Simulation summary

DFT-HSE06 gives MgO5Sn2 [Cmcm, orthorhombic] a net magnetic moment μ of 0.00 μB/atom.